| compound | space group | case | theory | remark | result | measured |
|---|---|---|---|---|---|---|
| Na3Mn2BiO6 | #5 | ε_biax = +0.75% in the (001) plane | DFT (PBEsol) | - | calculated energy band gap 1.07 eV | - |
| zirconium disulfide | #166 | - | SCAN+rVV10 | - | calculated energy band gap 1.11 eV | ZrS2 (C6, P-3m1): band gap = 1.68 eV (indirect) |
| AgSnGaF6 | #143 | +1.5% equibiaxial strain in (0001), other strain components zero | rev-vdW-DF2 | - | E(ε) − E(0) 1.230 meV atom⁻¹; mean biaxial stress (tension positive) 1.441 GPa | - |
| MoWB | #127 | - | hybrid DFT (HSE06) | - | calculated energy band gap 0.00 eV | - |
| C6H13ClN2 | Cmc21 | at 3 GPa | rVV10 | without LO-TO splitting | highest Γ-point phonon frequency 3124 1/cm | - |
| HfCuIn | P-62m | +0.5% biaxial strain in the (0001) plane | DFT (PBEsol) | - | V/N 17.7 Å3/atom | - |
| LaCuZnGe2 | I-4m2 | - | DFT (PBEsol) | - | lowest ω_opt(Γ) (< 0 if imaginary) -49.57 1/cm | - |
| ZrGe2O6 | P-31m | - | TPSS | doubtful | electron effective mass 0.83 m0 | - |